HSE run on CaZn2In [No. 123] finished: formation energy = -0.15 eV per atom
LDA run on Sn2Ge2STe3 [No. 160] (remark: doubtful: it includes the strain energy of another functional's geometry) finished: formation energy = -0.17 eV per atom
HSE run on Fe2Co4NiPtB4 [No. 38] finished: formation energy = -0.23 eV per atom
r²SCAN run on W2GaC [P63/mmc] finished: formation energy = 0.08 eV per atom
optB88-vdW run on Pd2GaAl2 [No. 164] finished: formation energy = -0.68 eV per atom
GGA-PBEsol run on Pb3SiGe4 [Amm2] finished: formation energy = 0.29 eV per atom
SCAN+rVV10 run on Ca2MgSe3 [No. 164] finished: formation energy = -1.99 eV per atom
RPA@r2SCAN run on Pd2InHf [No. 123] finished: formation energy = -0.69 eV per atom
TPSS run on CaCdGe [No. 129] (remark: doubtful: it includes the strain energy of another functional's geometry) finished: formation energy = -0.49 eV per atom
r²SCAN run on La2NiSb [Amm2] finished: formation energy = -0.75 eV per atom
r²SCAN run on SrCaF4 [No. 166] finished: formation energy = -4.25 eV per atom
PET-OMat-S (machine-learned potential) run on BaGa2Si2 [P-3m1] finished: formation energy = -0.20 eV per atom
SOGGA run on HfTiSi [Fmmm] finished: formation energy = -0.78 eV per atom
r²SCAN run on InBiSe2 [No. 160] finished: formation energy = -0.41 eV per atom
BLYP run on MnNiF6 [No. 148] (remark: doubtful: it includes the strain energy of another functional's geometry) finished: formation energy = -2.28 eV per atom
HSE run on MgV2O6 [No. 12] (remark: doubtful: it includes the strain energy of another functional's geometry) finished: formation energy = -2.53 eV per atom [lab value: formation enthalpy -2200.5 kJ/mol, or -2.5341 eV/atom (298 K)]
MACE-MPA-0 (machine-learned potential) run on Tl2PBi [No. 122] finished: formation energy = 0.22 eV per atom
TM run on LaC3O6H3 [No. 160] finished: formation energy = -1.52 eV per atom
optB88-vdW run on Ti2Pd2Au2InAl [No. 115] (remark: doubtful: it includes the strain energy of another functional's geometry) finished: formation energy = -0.53 eV per atom
GGA-PBEsol run on In3GaBNP4 [Cm] finished: formation energy = -0.10 eV per atom
SCAN run on In5AlSb3As3 [No. 156] (remark: doubtful: it includes the strain energy of another functional's geometry) finished: formation energy = -0.24 eV per atom
PET-MAD-S 1.6 (machine-learned potential) run on BaMg2Ag2 [No. 139] finished: formation energy = -0.23 eV per atom
r²SCAN run on oP10-FeB4 finished: formation energy = -0.09 eV per atom
r²SCAN run on Nb4TaC2N3 [No. 187] finished: formation energy = -0.93 eV per atom
r2SCAN+rVV10 run on Sc2NbZn [P4/mmm] (remark: doubtful: it includes the strain energy of another functional's geometry) finished: formation energy = -0.13 eV per atom
HSE run on Pd5IrAg2 [P2/m] finished: formation energy = 0.04 eV per atom
GGA-PBEsol run on Hf4ZrTiSn2 [No. 139] finished: formation energy = -0.31 eV per atom
optB86b-vdW run on ZrCu3 [No. 194] finished: formation energy = -0.09 eV per atom
BEEF-vdW run on Hf3Nb3Au2 [No. 155] finished: formation energy = -0.19 eV per atom
GGA-PBEsol run on Mg2HgZn3S6 [No. 156] finished: formation energy = -0.90 eV per atom
GGA-PBEsol run on AgCuAsO4 [I-4] finished: formation energy = -0.78 eV per atom
PET-MAD-S 1.6 (machine-learned potential) run on Hf2ZrVN4 [P-6m2] finished: formation energy = -1.70 eV per atom